DFT results

| Crystal | System | Theory | Remark | Bader charge of C (ground state) [e] | Bader charge of C (with the core hole, counting its charge) [e] | Adsorbate's gain of Bader electrons with the core hole (which overstates the charge transfer) |
|---|---|---|---|---|---|---|
| amorphous SiO2 with 4.1 OH per nm² | C atom (in a molecule with no bond to the surface; bonded to 2 H and 2 C) of intact adsorbed (3-aminopropyl)triethoxysilane, coverage 0.69 per nm² | r2SCAN on r2SCAN+rVV10 geometries | one small patch, and a learned potential made the glass; the surface is metastable, as it has a lower form | 0.04 | -1.07 | 0.06 |